With DFT-HSE06, we obtain for silver copper titanium sulfide (Ag2Cu2TiS4) in I-42m, No. 121 an electronic permittivity of 6.42, a refractive index of 2.53, a birefringence of 0.059, a reflectance below the gap of 0.188 and an electronic polarisability of 27.5 Å³ per formula unit.